Computed values

Q: What does PBE give for Cu2InAlS4 (P-3m1)?
A: The electron effective mass is 0.34 m₀.

Q: What does r2SCAN give for In2GaAlS6 (P-6m2) (at 1.5 GPa)?
A: The electron effective mass is 0.16 m₀.

Task: estimate the LDA result for defect chalcopyrite CdIn2Te4.
Answer: electron effective mass 0.08 m₀
In experiments on it, the electron mass is 0.15 m_e (approximate, thermoelectric power).

Task: estimate the LAK result for α-BeSO4.
Answer: electron effective mass 0.57 m₀

Q: What does PBEsol give for a sheet of HfZrSeS3O2 (-2% biaxial strain in its plane)?
A: The electron effective mass is 0.79 m₀.

Q: What does WC give for AgReO4 (No. 88) (+3.6% equibiaxial strain in (100))?
A: The electron effective mass is 1.03 m₀.

Task: estimate the PBE result for Ta3NbO10 (No. 6) (shear strain of +3% between the [100] and [001] directions) (remark: doubtful: the differences between the cells may be largely numerical noise or rounding).
Answer: electron effective mass 0.65 m₀

Task: estimate the GLLB-SC result for Ge3Si3N8 (No. 5) (uniaxial strain ε = -1% along [100]).
Answer: electron effective mass 0.34 m₀

Task: estimate the PBEsol result for Ge2Si (Imm2) (at 8 GPa) (remark: doubtful).
Answer: electron effective mass 0.25 m₀

Task: estimate the PBE result for Cd4SbB3O10 (No. 8).
Answer: electron effective mass 0.89 m₀

Q: What does PBEsol give for SrAl2HfO6 (No. 123) (at a pressure of 3 GPa)?
A: The electron effective mass is 0.56 m₀.

Task: estimate the r2SCAN result for ZrHfO4 (P-4m2) (at 12 GPa).
Answer: electron effective mass 0.84 m₀

Task: estimate the PBE result for Al6P5N (P31m).
Answer: electron effective mass 0.38 m₀

Task: estimate the r2SCAN result for Pb2YNbO6 (No. 225).
Answer: electron effective mass 0.30 m₀

Task: estimate the BLYP result for InGa3Al2N6 (No. 156).
Answer: electron effective mass 0.22 m₀

Q: What does PBEsol give for TaNbO5 (No. 6) (under biaxial strain of +1.5% in the (001) plane, other dimensions fixed) (remark: doubtful)?
A: The electron effective mass is 0.45 m₀.

Q: What does optB88-vdW give for Al3Nb3N8 (No. 166)?
A: The electron effective mass is 0.40 m₀.

Q: What does r2SCAN give for Sc2In3Al2N7 (No. 160) (uniaxial strain ε = +1.5% along [0001])?
A: The electron effective mass is 0.57 m₀.

Q: What does PBE give for Cs4WTeO6 (No. 143) (remark: doubtful)?
A: The electron effective mass is 2.28 m₀.

Task: estimate the PBEsol result for α-MoTe2 (at a pressure of 1 GPa).
Answer: electron effective mass 0.46 m₀

Q: What does PBEsol give for 15R-ZnS (R3m) (+4.5% shear strain between [11-20] and [1-100])?
A: The electron effective mass is 0.17 m₀.
In experiments on unstrained ZnS (phase not stated), the electron mass is 0.28 m_e (300 K).

Task: estimate the GLLB-SC result for Ge2STe (No. 8).
Answer: electron effective mass 0.24 m₀

Task: estimate the PBE+D4 result for InGaAl2Sb4 (No. 6) (remark: doubtful: the gap is so narrow that the bands may be inverted).
Answer: electron effective mass 0.05 m₀

Task: estimate the GLLB-SC result for InGa3Se3S (No. 156) (at a pressure of 6 GPa).
Answer: electron effective mass 0.60 m₀